Computed values

crystal	symmetry	functional	r2SCAN gap without the coupling [eV]
(NH4)2C4O4	C2/m	r²SCAN	3.18
RbTlCu2I4	I222	r²SCAN	2.69